{"formula": "MgV3O6", "sg": "P-1", "xc": "r²SCAN+D3", "mass per unit volume [g/cm³]": 4.63, "Fermi-level density of states [per eV per atom]": 0.09}
{"formula": "MoCeC₂", "sg": "Pnma, #62", "xc": "r2SCAN", "atomic volume [Å3/atom]": 13.5}
{"formula": "Na2PtBr6", "sg": "R-3", "xc": "HSE06", "calculated direct band gap [eV]": 2.80}
{"formula": "VTaO₄", "sg": "I4₁md, #109", "xc": "r²SCAN+rVV10", "net magnetization [μB/atom]": 0.33}
{"formula": "URhPtSi2", "sg": "P4/nmm", "xc": "r2SCAN", "mass per unit volume [g/cm³]": 11.54, "energy relative to competing phases [meV atom⁻¹]": -14, "E_coh [eV/atom]": 6.17, "Fermi-level density of states [per eV per atom]": 0.40}
{"formula": "BiNi₂Y₄Ca", "sg": "I4/mcm, #140", "xc": "r2SCAN", "net magnetization [μB/atom]": 0.00}
{"formula": "FeCsO₄", "sg": "P1̄, #2", "xc": "r²SCAN+U", "atomic volume [Å3/atom]": 19.3}
{"formula": "Cs₃Rb₃Au₂N₁₂", "sg": "P2/m, #10", "xc": "HSE06", "calculated band gap [eV]": 0.94}
{"formula": "Os₂ReYB₂", "sg": "Cmmm, #65", "xc": "BEEF-vdW", "mass per unit volume [g/cm³]": 13.69, "Fermi-level density of states [per eV per atom]": 0.61}
{"formula": "Sr3YFe4O12", "sg": "Amm2", "xc": "r²SCAN+U", "maximum local magnetic moment [μ_B]": 3.76, "μ0M [T]": 0.35, "abs(P(EF)) [%]": 38, "energy advantage of parallel spin alignment over the best alternative arrangement [meV per magnetic atom]": -18}
{"formula": "Ni₄ScLaB₄", "sg": "C2, #5", "xc": "PBE", "atomic volume [Å3/atom]": 12.3}
{"formula": "Fe3Be2Ge", "sg": "P6/mmm", "xc": "r2SCAN", "remark": "the magnetic order is undecided", "maximum local magnetic moment [μ_B]": 2.14, "μ0M [T]": 0.85, "abs(P(EF)) [%]": 49, "energy advantage of parallel spin alignment over the best alternative arrangement [meV per magnetic atom]": 3.6}